Computed values

O solute at the Σ5 (310)[001] STGB in bcc Mo, interstitial impurity, 3.19 impurity atoms per nm²; PBEsol + Landauer transport (remark: the same calculation in r2SCAN missed its lab check on pure metals' clean boundaries); additional specific resistance due to the solute 0.345 fΩ m²; area-specific resistance 0.981 fΩ m²; mean probability of electron backscattering at the interface 55.4 %; Landauer conductance per unit cross-sectional area 0.5648 ×10¹⁵ S/m²
Mg solute at the Σ13(320)[001] symmetric tilt grain boundary of fcc Cu, Cu-site substitution, solute areal density 4.34 nm⁻²; LAK + Landauer transport (remark: the same calculation in r2SCAN missed its lab check on pure metals' clean boundaries; may not be converged); additional specific resistance due to the solute 0.038 fΩ m²; area-specific resistance 0.158 fΩ m²; mean probability of electron backscattering at the interface 15.6 %; Landauer conductance per unit cross-sectional area 0.9827 ×10¹⁵ S/m²
Al at the (10-11)[1-210] symmetric tilt grain boundary in hcp Ru, substituting for Ru, 7.6 solute atoms per nm²; PBEsol + Landauer transport (remark: the same calculation in r2SCAN missed its lab check on pure metals' clean boundaries; may not be converged); additional specific resistance due to the solute 0.26 fΩ m²; area-specific resistance 0.543 fΩ m²; mean probability of electron backscattering at the interface 46.8 %; Landauer conductance per unit cross-sectional area 0.8612 ×10¹⁵ S/m²
Ag substituting for Al at the Σ3 (112)[1-10] symmetric tilt grain boundary in CsCl-type NiAl, 4.98 solute atoms per nm²; r2SCAN + Landauer transport (remark: this method missed its lab check on pure metals' clean boundaries; the solute changed the boundary's structure; may not be converged); additional specific resistance due to the solute 0.105 fΩ m²; area-specific resistance 0.396 fΩ m²; mean probability of electron backscattering at the interface 29.3 %; Landauer conductance per unit cross-sectional area 0.7399 ×10¹⁵ S/m²
Ta at the Σ5 [001] symmetric tilt grain boundary with (310) boundary plane in fcc Rh, Rh-site substitution, solute areal density 4.38 nm⁻²; r2SCAN + Landauer transport (remark: this method missed its lab check on pure metals' clean boundaries; may not be converged); additional specific resistance due to the solute 0.154 fΩ m²; area-specific resistance 0.679 fΩ m²; mean probability of electron backscattering at the interface 61.6 %; Landauer conductance per unit cross-sectional area 0.9078 ×10¹⁵ S/m²
CsCl-type RuAl Σ3 (111)[1-10] symmetric tilt boundary with interstitial O, areal solute density 1.62 atoms/nm²; r2SCAN + Landauer transport (remark: this method missed its lab check on pure metals' clean boundaries; may not be converged); additional specific resistance due to the solute -0.3 fΩ m²; area-specific resistance 1.20 fΩ m²; mean probability of electron backscattering at the interface 62.6 %; Landauer conductance per unit cross-sectional area 0.5198 ×10¹⁵ S/m²